compound; system; method; remark; a_iso(⁶⁷Zn) [MHz]; ⁶⁷Zn hyperfine coupling A_xx (smallest-magnitude principal value) [MHz]; principal value of A(⁶⁷Zn) with the second-largest magnitude [MHz]; largest-magnitude principal component of the zinc-67 hyperfine interaction [MHz]
amorphous indium-zinc oxide (1:1 In:Zn); "Zn atom (neighbours O at 1.94, 1.97, 2.00 and 2.45 Å; H at 1.66 Å; nearest metal Zn at 2.68 Å; 1.66 Å from the defect) at interstitial H (charge 0; as H on metal; nearest metals Zn at 1.7 Å, In at 2.2 Å, Zn at 2.3 Å, In at 2.6 Å and Zn at 2.9 Å)"; DFT (r2SCAN); "a learned potential made the glass; the structure isn't a minimum in HSE06; the isotropic part lacks core polarization; this form is never the stable one in HSE06"; -30.6; -12.9; -29.7; -49.3